Within r2SCAN+rVV10 with HSE06 band edges, Si replacing Al (SiAl) in Sr2AlGeP (P2_1/m, no. 11) is found to have a donor level (0/+) above E_v of 0.49 eV and a donor level (0/+) below E_c of 0.19 eV.
A (100)-oriented surface of Ag3In2(PO4)3 (C2/c, no. 15) (outermost layer O, subsurface O and O, from the bulk band edges) was studied in r2SCAN, where its ionization potential equals 6.39 eV.
Within HSE06, a (010)-oriented surface of IrSiSe (P2_1/c, no. 14) (outermost layer Si, subsurface Se, from the bulk band edges) is found to have a CBM depth below vacuum of 4.43 eV.
A (210)-oriented surface of KSrPS4 (Pnma, no. 62) (outermost layer K, subsurface S, from the bulk band edges) was studied in r2SCAN+rVV10, where its ionization potential equals 5.24 eV.
Within r2SCAN, the (010) surface of γ-CuMoO4 (P-1) (ending in O over O, Cu, MoO and O, from the bulk band edges) is found to have a CBM depth below vacuum of 5.75 eV.
Interstitial Cu (Cu_{i}) in chalcopyrite CGSe was studied in HSE06, where its donor level (0/+) above E_v equals 1.41 eV and its donor level (0/+) below E_c equals 0.01 eV.
A N vacancy defect (VN) in wurtzite-derived cadmium germanium nitride (Wyck. 4a, frac. coords. 0.11 0.16 0.42) was studied in r2SCAN with HSE06 band edges (remark: further charges may be stable), where its emission linewidth at 300 K for electron capture by the +3 charge state equals 0.50 eV.
Within DD-RSH-CAM, an O vacancy defect (VO) in Ba2LaTaO6 (C2/m, no. 12) (Wyckoff position 8j (0.04, 0.27, 0.31)) (remark: further charges may be stable) is found to have a double donor level (+/2+) above E_v of 4.48 eV, a double donor level (+/2+) below E_c of 1.83 eV, a donor level (0/+) above E_v of 5.20 eV and a donor level (0/+) below E_c of 1.11 eV.